Simulation summary

hybrid DFT (HSE06) gives the (001) surface of CaRhP (P213) (6.1 Å film) (remark: doubtful: it includes the strain energy of another functional's geometry) an E_surf of 1.35 J/m^2. PET-OMat-S (machine-learned potential) gives a (10-11) slab of Ta2W3 (R-3m, no. 166) (film 15.0 angstroms in thickness) an E_surf of 3.36 J/m^2.